First-principles data

Within r²SCAN-D4//PBE0-D3(BJ), the gas-phase reaction Hf(CH2SiMe3)(NMe2)3 → Hf(NMe2)3 + CH2SiMe3 (remark: not checked against measurements) is found to have a reaction enthalpy for bond cleavage at 298 K of 319.6 kJ/mol.
the gas-phase reaction Se(SiMe3)Cl → SeCl + SiMe3 was studied in ωB97M-V//PBE0-D3(BJ), where its reaction enthalpy for bond cleavage at 298 K equals 330.6 kJ/mol, its reaction free energy at 298 K and 1 bar equals 284 kJ/mol, its reaction free energy at 500 K and 1 bar equals 251 kJ/mol and its reaction free energy at 700 K and 1 bar equals 218 kJ/mol.
the gas-phase reaction Pt(vtms)(CO)3 → Pt(vtms)(CO)2 + CO (vtms: vinyltrimethylsilane) was studied in CCSD(T)//PBE0-D3(BJ) (remark: not checked against measurements), where its reaction enthalpy for bond cleavage at 298 K equals 1.5 kJ/mol.
Within CCSD(T)//PBE0-D3(BJ), the gas-phase reaction Al(iBu)Cl2 → AlCl2 + iBu (remark: not checked against measurements) is found to have a reaction enthalpy for bond cleavage at 298 K of 334.6 kJ/mol.
Within ωB97M-V//PBE0-D3(BJ), the gas-phase reaction SiEtF3 → SiEtF2 + F is found to have a reaction enthalpy for bond cleavage at 298 K of 684.4 kJ/mol, a reaction free energy at 298 K and 1 bar of 641 kJ/mol, a reaction free energy at 500 K and 1 bar of 611 kJ/mol and a reaction free energy at 700 K and 1 bar of 581 kJ/mol.
Within CCSD(T)//PBE0-D3(BJ), the gas-phase reaction ZnMe2(NH2Me) → ZnMe2 + MeNH2 (remark: not checked against measurements) is found to have a reaction enthalpy for bond cleavage at 298 K of 37.9 kJ/mol.
the gas-phase reaction NiCl2(NMe3) → NiCl2 + NMe3 was studied in r²SCAN-D4//PBE0-D3(BJ) (remark: this method missed its lab check), where its reaction enthalpy for bond cleavage at 298 K equals 131.8 kJ/mol.
Within PBE0-D3(BJ), the gas-phase reaction AsMe2(NHtBu) → AsMe2 + NHtBu (remark: not checked against measurements) is found to have a reaction enthalpy for bond cleavage at 298 K of 255.9 kJ/mol and an entropy change of the reaction at 298 K and 1 bar of 192 J/(mol K).
the gas-phase reaction IrCp(CO)(thf) → IrCp(CO) + THF (thf: tetrahydrofuran) was studied in ωB97M(2)//PBE0-D3(BJ) (remark: not checked against measurements; a ground state's spin is unsure), where its reaction enthalpy for bond cleavage at 298 K equals 126.0 kJ/mol.
the gas-phase reaction Ga(dmae)3 → Ga(dmae)2 + dmae (dmae: 2-dimethylaminoethoxo) was studied in PBE0-D3(BJ) (remark: not checked against measurements), where its reaction enthalpy for bond cleavage at 298 K equals 372.8 kJ/mol and its entropy change of the reaction at 298 K and 1 bar equals 217 J/(mol K).
Within PBE0-D3(BJ), the gas-phase reaction B(OH) → B + OH (remark: not checked against measurements) is found to have a reaction enthalpy for bond cleavage at 298 K of 649.1 kJ/mol and an entropy change of the reaction at 298 K and 1 bar of 118 J/(mol K).
the gas-phase reaction PH2(tBu) → PH(tBu) + H was studied in CCSD(T)//PBE0-D3(BJ), where its reaction enthalpy for bond cleavage at 298 K equals 340.3 kJ/mol.
Within ωB97M(2)//PBE0-D3(BJ), the gas-phase reaction Mo(NEtMe)5 → Mo(NEtMe)4 + NEtMe (remark: not checked against measurements) is found to have a reaction enthalpy for bond cleavage at 298 K of 131.1 kJ/mol.
Within ωB97M(2)//PBE0-D3(BJ), the gas-phase reaction MgCpF → MgCp + F (remark: not checked against measurements) is found to have a reaction enthalpy for bond cleavage at 298 K of 574.4 kJ/mol.
the gas-phase reaction CuCl(C2Me2) → CuCl + butyne (C2Me2: 2-butyne, butyne: 2-butyne) was studied in ωB97M(2)//PBE0-D3(BJ) (remark: this method missed its lab check), where its reaction enthalpy for bond cleavage at 298 K equals 191.9 kJ/mol.
Within PBE0-D3(BJ), the gas-phase reaction Ge(tBu)4 → Ge(tBu)3 + tBu is found to have a reaction enthalpy for bond cleavage at 298 K of 240.1 kJ/mol and an entropy change of the reaction at 298 K and 1 bar of 251 J/(mol K).
the gas-phase reaction Ti(NMe2)3(dmae) → Ti(NMe2)3 + dmae (dmae: 2-dimethylaminoethoxo) was studied in PBE0-D3(BJ) (remark: not checked against measurements), where its reaction enthalpy for bond cleavage at 298 K equals 412.9 kJ/mol and its entropy change of the reaction at 298 K and 1 bar equals 224 J/(mol K).
Within PBE0-D3(BJ), the gas-phase reaction Ru(EtCp)Et(CO)2 → Ru(EtCp)Et(CO) + CO (remark: this method missed its lab check) is found to have a reaction enthalpy for bond cleavage at 298 K of 159.1 kJ/mol and an entropy change of the reaction at 298 K and 1 bar of 149 J/(mol K).
the gas-phase reaction LaCl3(thf) → LaCl3 + THF (thf: tetrahydrofuran) was studied in ωB97M-V//PBE0-D3(BJ) (remark: not checked against measurements), where its reaction enthalpy for bond cleavage at 298 K equals 127.5 kJ/mol, its reaction free energy at 298 K and 1 bar equals 81 kJ/mol, its reaction free energy at 500 K and 1 bar equals 46 kJ/mol and its reaction free energy at 700 K and 1 bar equals 12 kJ/mol.
the gas-phase reaction AsH2Ph → AsH2 + Ph was studied in CCSD(T)//PBE0-D3(BJ) (remark: not checked against measurements), where its reaction enthalpy for bond cleavage at 298 K equals 305.8 kJ/mol.
Within r²SCAN-D4//PBE0-D3(BJ), the gas-phase reaction Ir(dmamp)3 → Ir(dmamp)2 + dmamp (dmamp: 1-dimethylamino-2-methyl-2-propoxo) (remark: not checked against measurements; the functionals disagree widely) is found to have a reaction enthalpy for bond cleavage at 298 K of 167.5 kJ/mol.
Within ωB97M(2)//PBE0-D3(BJ), the gas-phase reaction Cu(acac)(OH2) → Cu(acac) + H2O (acac: acetylacetonato) (remark: this method missed its lab check) is found to have a reaction enthalpy for bond cleavage at 298 K of 71.6 kJ/mol.
the gas-phase reaction ZnH(tBu) → ZnH + tBu was studied in PBE0-D3(BJ) (remark: the same calculation in ωB97M-V missed its lab check), where its reaction enthalpy for bond cleavage at 298 K equals 229.7 kJ/mol and its entropy change of the reaction at 298 K and 1 bar equals 174 J/(mol K).
Within PBE0-D3(BJ), the gas-phase reaction Si(OH)(OtBu)3 → Si(OH)(OtBu)2 + OtBu (remark: not checked against measurements) is found to have a reaction enthalpy for bond cleavage at 298 K of 498.3 kJ/mol and an entropy change of the reaction at 298 K and 1 bar of 219 J/(mol K).
the gas-phase reaction SiF3Br → SiF3 + Br was studied in CCSD(T)//PBE0-D3(BJ), where its reaction enthalpy for bond cleavage at 298 K equals 414.5 kJ/mol.
the gas-phase reaction NbF5(OMe2) → NbF5 + Me2O was studied in r²SCAN-D4//PBE0-D3(BJ) (remark: not checked against measurements), where its reaction enthalpy for bond cleavage at 298 K equals 91.6 kJ/mol.
the gas-phase reaction CuF2 → CuF + F was studied in PBE0-D3(BJ), where its reaction enthalpy for bond cleavage at 298 K equals 366.4 kJ/mol and its entropy change of the reaction at 298 K and 1 bar equals 129 J/(mol K).
Within ωB97M(2)//PBE0-D3(BJ), the gas-phase reaction Sn(NEtMe)2 → Sn(NEtMe) + NEtMe (remark: not checked against measurements) is found to have a reaction enthalpy for bond cleavage at 298 K of 257.2 kJ/mol.
Within CCSD(T)//PBE0-D3(BJ), the gas-phase reaction LaCp2Et → LaCp2 + Et (remark: not checked against measurements; a large T1 diagnostic) is found to have a reaction enthalpy for bond cleavage at 298 K of 262.8 kJ/mol.
Within ωB97M-V//PBE0-D3(BJ) in PySCF, the gas-phase reaction Ti(CH2SiMe3)Cl3 → TiCl3 + CH2SiMe3 (remark: unsure, as CCSD(T) disagrees) is found to have a reaction enthalpy for bond cleavage at 298 K of 217.3 kJ/mol.
the gas-phase reaction Ga(mmp)3 → Ga(mmp)2 + mmp (mmp: 1-methoxy-2-methyl-2-propoxo) was studied in PBE0-D3(BJ) (remark: not checked against measurements), where its reaction enthalpy for bond cleavage at 298 K equals 378.0 kJ/mol and its entropy change of the reaction at 298 K and 1 bar equals 224 J/(mol K).
the gas-phase reaction Hf(OH)4 → Hf(OH)3 + OH was studied in CCSD(T)//PBE0-D3(BJ) (remark: not checked against measurements), where its reaction enthalpy for bond cleavage at 298 K equals 543.1 kJ/mol.